Formula; Symmetry; Method; Result
CaAuSb; F-43m; r²SCAN; formation energy per atom -0.92 eV atom⁻¹
GeAs2O7; P2_1; r²SCAN; formation energy per atom -1.38 eV atom⁻¹
MgSc2ZrTe6; P-31m; r²SCAN+rVV10; net magnetic moment μ 0.00 μB/atom
GdBeBO4; P1; r²SCAN; calculated band gap 4.66 eV